Calculated properties

HSE06 + SOC run on BaTa2O6 (P-31m), holes finished: 600 K Seebeck coefficient when doped to 1e+18 carriers per cubic centimeter = 628 μV/K, 600 K Seebeck coefficient when doped to 1e+19 carriers per cubic centimeter = 431 μV/K, 600 K Seebeck coefficient when doped to 1e+20 carriers per cubic centimeter = 246 μV/K, 600 K Seebeck coefficient when doped to 1e+21 carriers per cubic centimeter = 132 μV/K
r²SCAN + SOC run on orthorhombic Ag₂HgGeSe₂S₂ (Fmm2), electron carriers (remark: The undoped crystal's own electrons and holes change the coefficient by 10 μV/K or more up to 10¹⁸ per cm³ at 600 K and up to 10¹⁹ at 900 K, and the second set's often at heavier doping and lower temperature too. Those values hang on the gap, and on giving electrons and holes the same relaxation time. r2SCAN usually makes a gap too narrow. HSE06 gives these bands a gap of 0.82 eV) finished: 600 K Seebeck coefficient when doped to 1e+18 carriers per cubic centimeter = -146 μV/K, 600 K Seebeck coefficient when doped to 1e+19 carriers per cubic centimeter = -114 μV/K, 600 K Seebeck coefficient when doped to 1e+20 carriers per cubic centimeter = -52 μV/K
r²SCAN + SOC run on orthorhombic AuAsSe (Pca2₁), free holes (remark: The undoped crystal's own electrons and holes change the coefficient by 10 μV/K or more up to 10¹⁹ per cm³ at 600 K and up to 10¹⁹ at 900 K, and the second set's often at heavier doping and lower temperature too. Those values, of which some even have their sign reversed, hang on the gap, and on giving electrons and holes the same relaxation time. r2SCAN usually makes a gap too narrow. HSE06 gives these bands a gap of 0.71 eV) finished: 600 K Seebeck coefficient when doped to 1e+18 carriers per cubic centimeter = 196 μV/K, 600 K Seebeck coefficient when doped to 1e+19 carriers per cubic centimeter = 424 μV/K, 600 K Seebeck coefficient when doped to 1e+20 carriers per cubic centimeter = 245 μV/K, 600 K Seebeck coefficient when doped to 1e+21 carriers per cubic centimeter = 76 μV/K
HSE06 + SOC run on cubic ZrIrBi (F-43m), electron carriers finished: 600 K Seebeck coefficient when doped to 1e+18 carriers per cubic centimeter = -342 μV/K, 600 K Seebeck coefficient when doped to 1e+19 carriers per cubic centimeter = -166 μV/K, 600 K Seebeck coefficient when doped to 1e+20 carriers per cubic centimeter = -64 μV/K
HSE06 + SOC run on Ruddlesden–Popper Li₂SrTa₂O₇ (I4/mmm), free holes finished: 600 K Seebeck coefficient when doped to 1e+18 carriers per cubic centimeter = 776 μV/K, 600 K Seebeck coefficient when doped to 1e+19 carriers per cubic centimeter = 578 μV/K, 600 K Seebeck coefficient when doped to 1e+20 carriers per cubic centimeter = 383 μV/K, 600 K Seebeck coefficient when doped to 1e+21 carriers per cubic centimeter = 204 μV/K
r²SCAN + SOC run on CsHgBr3 (P3121), electrons finished: 600 K Seebeck coefficient when doped to 1e+18 carriers per cubic centimeter = -498 μV/K, 600 K Seebeck coefficient when doped to 1e+19 carriers per cubic centimeter = -302 μV/K, 600 K Seebeck coefficient when doped to 1e+20 carriers per cubic centimeter = -129 μV/K
r²SCAN + SOC run on CsCl-type FeSi, electron carriers (remark: The undoped crystal's own electrons and holes change the coefficient by 10 μV/K or more up to 10²¹ per cm³ at 300 K, up to 10²¹ at 600 K and up to 10²¹ at 900 K, and the second set's often at heavier doping and lower temperature too. Those values, of which some even have their sign reversed, hang on the overlap, and on giving electrons and holes the same relaxation time) finished: 600 K Seebeck coefficient when doped to 1e+18 carriers per cubic centimeter = 21 μV/K, 600 K Seebeck coefficient when doped to 1e+19 carriers per cubic centimeter = 21 μV/K, 600 K Seebeck coefficient when doped to 1e+20 carriers per cubic centimeter = 19 μV/K, 600 K Seebeck coefficient when doped to 1e+21 carriers per cubic centimeter = -7 μV/K
r²SCAN + SOC run on ZrVO4F (C2/m), holes (remark: The holes are so heavy that they may hop rather than move in bands, which the calculation assumes) finished: 600 K Seebeck coefficient when doped to 1e+18 carriers per cubic centimeter = 799 μV/K, 600 K Seebeck coefficient when doped to 1e+19 carriers per cubic centimeter = 601 μV/K, 600 K Seebeck coefficient when doped to 1e+20 carriers per cubic centimeter = 402 μV/K, 600 K Seebeck coefficient when doped to 1e+21 carriers per cubic centimeter = 199 μV/K